First-principles data

Q: What does r²SCAN give for the (001) surface of ScGe2 (Cmcm) (ending in half a plane of ScGe2 over ScGe2)?
A: The scalar surface stress ½ Tr f (positive if tensile) is 1.4 N/m.

Task: estimate the r2SCAN with HSE06 band edges result for substitutional F on the O site in GeSi2O6 (C2/c) (site 8f at 0.11 0.12 0.55, in the growth that favours it most).
Answer: E_form (EF at midgap) 1.19 eV